r²SCAN with semicore states run on amorphous Ga-Zn oxide (Ga:Zn = 1:5), O atom (bonded to 4 Zn at 1.96 to 2.06 Å), defect-free, quenched sample 7 (remark: such values missed their lab check; a learned potential made the glass) finished: quadrupole coupling C_Q of ¹⁷O = 3.55 MHz
r²SCAN+rVV10//rev-vdW-DF2 run on HI adsorbed on Si-terminated Mo3Si(110) precovered with 5.9 I per nm², 1.35 nm² cell (remark: the same calculation in rev-vdW-DF2 missed its lab check on clean surfaces) finished: adsorption energy (negative if bound) = -0.23 eV
DFT-r2SCAN run on amorphous Ga-Zn mixed oxide with a molar Ga-to-Zn ratio of 2:1, O atom (bonded to 2 Ga and 2 Zn; 2.98 Å from the defect) at an O vacancy holding one H (charge -1; as H on metal; the missing O was bonded to 3 Ga; nearest metals Ga at 1.2 Å, Ga at 1.8 Å, Ga at 2.8 Å, Ga at 2.9 Å and Zn at 3.5 Å) (remark: not checked against measurements; a learned potential made the glass; metals trap two of the electrons; without the cell's charged background, about 0.2 eV higher per unit of positive charge; with the core hole its sign may differ) finished: initial-state O 1s binding-energy shift (relative to its element's mean in the defect-free film) = -0.19 eV, initial-state O 1s binding-energy shift (relative to the same atom without the defect) = -0.31 eV
DD-RSH-CAM run on ordered Hf0.5Zr0.5O2 (Cmmm), Pt replacing Hf (Pt_Hf) finished: highest stable charge = 2 e, lowest stable charge = -4 e
DFT-r2SCAN run on diamond cubic elemental silicon (Fd-3m), Si self-interstitial next to a substitutional Ge atom (Si_i–Ge_Si), total magnetic moment 1 μB for q = +1 and 0 μB for q = 0, metastable configuration at q = 0 (remark: one charge is never the lowest (negative U); it has rearranged away from the named sites; one vibration describes it poorly; such values missed their lab check) finished: Huang Rhys factor (charge +1, from the geometry of charge 0) = 20, effective phonon energy (charge +1, along the +1/0 configuration coordinate) = 18 meV, Huang Rhys factor (charge 0, from the geometry of charge +1) = 16, effective phonon energy (charge 0, along the +1/0 configuration coordinate) = 12 meV, emission width at 0 K (electron capture at charge +1) = 0.08 eV
PBEsol on r²SCAN+rVV10 geometries run on short-circuited Mo(110)/Pca2_1-HfO2(001)/Mo(110) heterostructure, 8 cation planes thick, bcc Mo strained to fit the film, abrupt single-domain model, polarization counted from cubic fluorite, with 1/2 O added and 1/2 H added for each outermost cation at its top interface, polarized toward the top interface (remark: not checked against measurements) finished: shift of the top interface's electron barrier from the stoichiometric interface's = -0.59 eV
RPBE//rev-vdW-DF2 run on AlHCl2 on Al-terminated NiAl(100) (remark: the same calculation in rev-vdW-DF2 missed its lab check) finished: adsorption energy (negative if bound) = -1.78 eV, formation energy (against Al(s), HCl(g) and H2(g)) = -3.40 eV
PBE0-D3(BJ) on r²SCAN+rVV10 geometries run on a-SiC:H (42 at.% H, Si40C44H60), reaction Si-CH3 + H2S → Si-SH + CH4 of one molecule with one Si-CH3 bond, at one 1.89 Å Si–C bond chosen for a low-energy product, with the attacked Si bonded to 4 C and the leaving C bonded to 3 H and 1 Si at 104°, 109° and 122° to the bond (remark: the same calculation in r2SCAN+rVV10 missed its lab check on reaction energies; the glass is a bond-switching model) finished: reaction energy (from the free gas and the empty glass, with the by-product removed to the gas, negative if favourable) = -1.01 eV
RPBE on r²SCAN+rVV10 geometries run on shorted metal-ferroelectric-metal structure of Pca2_1 ZrO2(001) with B-terminated ZrB2(0001) as top and bottom electrodes, sharp-interface monodomain model, 8 cation planes, ZrB2 (AlB2 prototype) strained to the film's in-plane cell, cubic fluorite reference for P (remark: the same calculation in HSE06 missed its lab check) finished: electron barrier (interface that the polarization points toward) = 1.89 eV, hole barrier (interface that the polarization points toward) = 2.10 eV
rev-vdW-DF2//r²SCAN+rVV10 run on clean niobium (110) surface, reaction TiCl4 → TiCl3* + Cl* (dissociative adsorption), A = 1.23 nm² per surface cell (remark: not checked against measurements; a more strongly bound state lies off this path) finished: adsorption energy before reaction (negative if bound) = -3.77 eV
DFT-r2SCAN run on interstitial hydrogen in amorphous indium–gallium–tin–zinc oxide, In:Ga:Sn:Zn = 2:1:1:2, charge +1, hydroxyl O bonded to Ga at 1.82 and 2.20 Å, next O at 1.79 Å from H (remark: a learned potential made the glass; this method's wavenumbers just missed their lab check) finished: harmonic O-H stretch wavenumber = 3284 cm-1, O-H bond length = 0.987 Å, Bader charge of H = 0.63 e
r²SCAN molecular dynamics run on uncovered (-111) face of HfO2 in the monoclinic phase, one impact of a neutral 50 eV Kr atom, normal incidence, impact line 0.80 Å from an O atom 1.2 Å below the top and 1.59 Å from a Hf atom 1.2 Å below the top, slab at 0 K (remark: not checked against measurements; one trajectory, not a mean) finished: number of the slab's bonds left broken (between the atoms that remain, after relaxing) = 9, number of new bonds in the slab (between the atoms that remain, after relaxing) = 10